| compound | space group | system | method | remark | result |
|---|---|---|---|---|---|
| Ag2HPS4 | P1 | - | DFT (r2SCAN) | - | calculated widest gap near the Fermi level 2.232 eV; calculated gap between filled and empty levels 2.232 eV |
| CaCu4Zn2 | - | slab cut parallel to the (101) plane, film thickness ~8 Å, plane indexed on the ordered lattice, Au replacing the outermost Cu atoms | DFT (PBEsol) | doubtful | density of states within about 0.2 eV of the Fermi level 0.346 states/eV per atom |
| Cu5Si | P-62m | (10-10) surface plane, 11.4 Å thick film | DFT (r2SCAN) | - | mean distance to the nearest neighbour 2.449 Å; distance between the film's outermost nuclei 9.987 Å; shortest distance between two atoms 2.383 Å |
| Cs2CuMnI2Cl4 | Fmmm | - | r²SCAN+rVV10 | - | volume 30.4 Å³/atom |